Compound	Case	Theory	Remark	Result
surface reaction Mo(CH2CHCH2)3(CH2CHCH)_ads → Mo(CH2CHCH2)3_ads + CH2CHCH_ads over Mo(110)	-	harmonic transition-state theory on optB88-vdW//rev-vdW-DF2	the same calculation in rev-vdW-DF2 missed its lab check on barriers; the barrier may be far too high, as the path may not begin at the reactant's lowest pose; only an estimate, as no saddle converged	log10(k_f/s⁻¹) at 200 °C -0.7; log10(k_f/s⁻¹) at 300 °C 2.1; log10(k_f/s⁻¹) at 400 °C 4.0; log10 of the reverse reaction rate per site in s⁻¹ at unit coverages and 300 °C -2.0
loss of one H atom from adsorbed Ir(CH2CHCH2) to the Ir(111) surface, leaving Ir(CH2CCH2)* and H*	-	harmonic transition-state theory on r2SCAN+rVV10//rev-vdW-DF2	the same calculation in rev-vdW-DF2 missed its lab check on barriers	log10(k_f/s⁻¹) at 200 °C 3.4; log10(k_f/s⁻¹) at 300 °C 4.9; log10(k_f/s⁻¹) at 400 °C 5.9; log10 of the reverse reaction rate per site in s⁻¹ at unit coverages and 300 °C 7.1
Al(CH3)2(ads) → Al(CH3)(ads) + CH3(ads) on mixed-terminated (Al/Ni) NiAl(110)	-	harmonic transition-state theory on RPBE//rev-vdW-DF2	-	log10(k_f/s⁻¹) at 200 °C 5.7; log10(k_f/s⁻¹) at 300 °C 6.7; log10(k_f/s⁻¹) at 400 °C 7.4; log10 of the reverse reaction rate per site in s⁻¹ at unit coverages and 300 °C 11.0
bond scission in adsorbed SiHCl3 yielding SiCl3* + H* on the Si/Ti-terminated (131) plane of the C54 polymorph of TiSi2 (Miller indices for a < b < c)	-	harmonic transition-state theory on rev-vdW-DF2	this method missed its lab check on barriers; further bonds break past the saddle	log10(k_f/s⁻¹) at 200 °C 12.4; log10(k_f/s⁻¹) at 300 °C 12.5; log10(k_f/s⁻¹) at 400 °C 12.6; log10 of the reverse reaction rate per site in s⁻¹ at unit coverages and 300 °C 0.7; log10 of the reactive sticking probability at 300 °C 0.0
the reaction CH4* → CH3* + H* on Rh(211)	-	harmonic transition-state theory on rev-vdW-DF2	this method missed its lab check on barriers	log10(k_f/s⁻¹) at 200 °C 8.4; log10(k_f/s⁻¹) at 300 °C 9.1; log10(k_f/s⁻¹) at 400 °C 9.5; log10 of the reverse reaction rate per site in s⁻¹ at unit coverages and 300 °C 7.0; log10 of the reactive sticking probability at 300 °C -2.5
reaction CN* → C* + N* on Si-terminated tetragonal MoSi2(112)	-	harmonic transition-state theory on RPBE//rev-vdW-DF2	the surface itself rearranges; a much lower path may exist	log10(k_f/s⁻¹) at 200 °C -13.0; log10(k_f/s⁻¹) at 300 °C -8.8; log10(k_f/s⁻¹) at 400 °C -5.8; log10 of the reverse reaction rate per site in s⁻¹ at unit coverages and 300 °C -3.9
reaction Al(Me-amd)* → Al* + Me-amd* on Al-terminated θ-CuAl2(001) precovered with 8.2 N per nm²	1.46 nm² cell, Me-amd: N,N'-dimethylacetamidinate	harmonic transition-state theory on r2SCAN+rVV10//rev-vdW-DF2	the same calculation in rev-vdW-DF2 missed its lab check on clean surfaces' barriers; the surface itself rearranges; the saddle has no imaginary mode on a rigid slab; the search may have missed a lower arrangement of the layer; may include a further rebuilding of the surface; the barrier may be too low, as DFT didn't follow the whole path; DFT didn't follow the whole path	log10(k_f/s⁻¹) at 200 °C -1.8; log10(k_f/s⁻¹) at 300 °C 0.3; log10(k_f/s⁻¹) at 400 °C 1.8
the reaction Ti(NH3)CpCl3* → TiCpCl3* + NH3* on N/Ti-terminated TiN(100)	-	harmonic transition-state theory on optB88-vdW//rev-vdW-DF2	the same calculation in rev-vdW-DF2 missed its lab check on barriers	log10(k_f/s⁻¹) at 200 °C 10.2; log10(k_f/s⁻¹) at 300 °C 10.7; log10(k_f/s⁻¹) at 400 °C 11.1; log10 of the reverse reaction rate per site in s⁻¹ at unit coverages and 300 °C 9.5
the reaction CH3CCHC(CH3)O* → CH3C(CH)O* + CH3C* on Al/Co-terminated CoAl(110)	-	harmonic transition-state theory on rev-vdW-DF2	this method missed its lab check on barriers	log10(k_f/s⁻¹) at 200 °C 8.7; log10(k_f/s⁻¹) at 300 °C 9.6; log10(k_f/s⁻¹) at 400 °C 10.2; log10 of the reverse reaction rate per site in s⁻¹ at unit coverages and 300 °C 2.6
surface reaction RuO3(OH)_ads → RuO3_ads + OH_ads over Ru(10-15)	-	harmonic transition-state theory on rev-vdW-DF2	this method missed its lab check on barriers	log10(k_f/s⁻¹) at 200 °C 10.5; log10(k_f/s⁻¹) at 300 °C 11.0; log10(k_f/s⁻¹) at 400 °C 11.3; log10 of the reverse reaction rate per site in s⁻¹ at unit coverages and 300 °C 4.6
SiI3N(CH3)2* → N(CH3)2* + SiI3* on the Si-terminated TiSi(210) surface (b < c < a)	-	harmonic transition-state theory on optB88-vdW//rev-vdW-DF2	the same calculation in rev-vdW-DF2 missed its lab check on barriers; only an estimate, as no saddle converged; further bonds break past the saddle	log10(k_f/s⁻¹) at 200 °C 6.3; log10(k_f/s⁻¹) at 300 °C 7.4; log10(k_f/s⁻¹) at 400 °C 8.2; log10 of the reactive sticking probability at 300 °C 0.0
H loss from adsorbed CH2NH2 to give CH2NH* and H* on β-Mo2N(001) with Mo/N termination	-	harmonic transition-state theory on r2SCAN+rVV10//rev-vdW-DF2	the same calculation in rev-vdW-DF2 missed its lab check on barriers; the program warned about an electronic state	log10(k_f/s⁻¹) at 200 °C 3.0; log10(k_f/s⁻¹) at 300 °C 4.7; log10(k_f/s⁻¹) at 400 °C 5.9
surface decomposition of SiHF2* to SiHF* + F* on the Si termination of CoSi2(111)	-	harmonic transition-state theory on r2SCAN+rVV10//rev-vdW-DF2	the same calculation in rev-vdW-DF2 missed its lab check on barriers	log10(k_f/s⁻¹) at 200 °C 7.6; log10(k_f/s⁻¹) at 300 °C 8.5; log10(k_f/s⁻¹) at 400 °C 9.1; log10 of the reverse reaction rate per site in s⁻¹ at unit coverages and 300 °C 9.6
loss of one H atom from adsorbed CH2CH to the Cu(111) surface, leaving C2H2* and H*	-	harmonic transition-state theory on optB88-vdW//rev-vdW-DF2	the same calculation in rev-vdW-DF2 missed its lab check on barriers	log10(k_f/s⁻¹) at 200 °C 3.8; log10(k_f/s⁻¹) at 300 °C 5.3; log10(k_f/s⁻¹) at 400 °C 6.4; log10 of the reverse reaction rate per site in s⁻¹ at unit coverages and 300 °C 6.0
the reaction CH3CCH* → CH3CC* + H* on Si-terminated NiSi2(111)	-	harmonic transition-state theory on rev-vdW-DF2	this method missed its lab check on barriers	log10(k_f/s⁻¹) at 200 °C 0.1; log10(k_f/s⁻¹) at 300 °C 2.5; log10(k_f/s⁻¹) at 400 °C 4.2; log10 of the reverse reaction rate per site in s⁻¹ at unit coverages and 300 °C 7.6; log10 of the reactive sticking probability at 300 °C -0.3
surface decomposition of MoI4* to MoI3* + I* on the Si termination of Mo3Si(110)	-	harmonic transition-state theory on RPBE//rev-vdW-DF2	it probably has a faster way to split	log10(k_f/s⁻¹) at 200 °C 9.3; log10(k_f/s⁻¹) at 300 °C 9.9; log10(k_f/s⁻¹) at 400 °C 10.3; log10 of the reverse reaction rate per site in s⁻¹ at unit coverages and 300 °C 2.4; log10 of the reactive sticking probability at 300 °C 0.0
reaction of adsorbed ZnCl with adsorbed H to form adsorbed Zn and adsorbed HCl on Co(0001)	-	harmonic transition-state theory on RPBE//rev-vdW-DF2	probably too high; only an estimate, as no saddle converged	base-10 logarithm of the per-site forward rate constant in s⁻¹ at 200 °C and unit coverages -4.3; base-10 logarithm of the per-site forward rate constant in s⁻¹ at 300 °C and unit coverages -0.9; base-10 logarithm of the per-site forward rate constant in s⁻¹ at 400 °C and unit coverages 1.6; log10 of the reverse reaction rate per site in s⁻¹ at unit coverages and 300 °C 13.1
reaction TaCp(CO)2* → TaCp(CO)* + CO* on Si-terminated TaSi2(10-12)	-	harmonic transition-state theory on rev-vdW-DF2	this method missed its lab check on barriers; the surface itself rearranges; the barrier may be too low, as DFT didn't follow the whole path	log10(k_f/s⁻¹) at 200 °C 7.0; log10(k_f/s⁻¹) at 300 °C 8.2; log10(k_f/s⁻¹) at 400 °C 9.0; log10 of the reverse reaction rate per site in s⁻¹ at unit coverages and 300 °C 3.3
CCCC* → CCC* + C* on Al/Ir-terminated IrAl(110)	-	harmonic transition-state theory on optB88-vdW//rev-vdW-DF2	the same calculation in rev-vdW-DF2 missed its lab check on barriers	log10(k_f/s⁻¹) at 200 °C -11.4; log10(k_f/s⁻¹) at 300 °C -7.1; log10(k_f/s⁻¹) at 400 °C -4.1; log10 of the reverse reaction rate per site in s⁻¹ at unit coverages and 300 °C -0.3
decomposition of adsorbed C2H4 to 2 CH2* on tetragonal WSi2(112) terminated by Si	-	harmonic transition-state theory on r2SCAN+rVV10//rev-vdW-DF2	the same calculation in rev-vdW-DF2 missed its lab check on barriers	log10(k_f/s⁻¹) at 200 °C -4.4; log10(k_f/s⁻¹) at 300 °C -1.3; log10(k_f/s⁻¹) at 400 °C 0.9; log10 of the reactive sticking probability at 300 °C -4.8
the reaction Ta(CH3O)(NH3)* → Ta(NH3)* + CH3O* on N-terminated ε-TaN(10-11)	-	harmonic transition-state theory on RPBE//rev-vdW-DF2	-	log10(k_f/s⁻¹) at 200 °C -3.4; log10(k_f/s⁻¹) at 300 °C -0.8; log10(k_f/s⁻¹) at 400 °C 1.0; log10 of the reverse reaction rate per site in s⁻¹ at unit coverages and 300 °C 2.7
surface reaction CH3NHCH2CH2_ads → CH3NHCH2CH_ads + H_ads on NiSi(111), Ni/Si termination	-	harmonic transition-state theory on rev-vdW-DF2	this method missed its lab check on barriers	log10(k_f/s⁻¹) at 200 °C -2.4; log10(k_f/s⁻¹) at 300 °C 0.3; log10(k_f/s⁻¹) at 400 °C 2.2; log10 of the reverse reaction rate per site in s⁻¹ at unit coverages and 300 °C -2.3